amorphous In-Zn oxide (In:Zn = 1:1), O atom (bonded to 2 In and 1 Zn; 3.42 Å from the defect) at an O vacancy (charge 0; the missing O was bonded to 3 In and 1 Zn; nearest metals In at 2.0 Å, In at 2.4 Å, Zn at 2.6 Å, In at 2.8 Å and Zn at 3.4 Å) by r2SCAN meta-GGA (remark: not checked against measurements; a learned potential made the glass; with the core hole its sign may differ) => initial-state O 1s core-level shift (CLS) from the mean O binding energy in the defect-free film -0.37 eV, ΔE_B(O 1s, initial state) with respect to the same site in the defect-free cell -0.29 eV
InGaZnO4 (amorphous, low density, 5.24 g/cm³), O atom (neighbours Zn at 1.90 Å (which has 4 O), In at 2.08 Å (4 O), Zn at 2.16 Å (4 O), In at 2.23 Å (5 O); 3.98 Å from the defect) at an O vacancy (charge +2; the missing O was bonded to 3 In and 1 Zn; nearest metals In at 2.4 Å, In at 2.6 Å, Zn at 2.8 Å, In at 3.2 Å and Zn at 3.3 Å) by r2SCAN meta-GGA (remark: not checked against measurements; a learned potential made the glass; includes a lasting rearrangement of the glass; without the cell's charged background, about 0.2 eV higher per unit of positive charge; with the core hole its sign may differ) => initial-state O 1s core-level shift (CLS) from the mean O binding energy in the defect-free film 0.19 eV, ΔE_B(O 1s, initial state) with respect to the same site in the defect-free cell 0.62 eV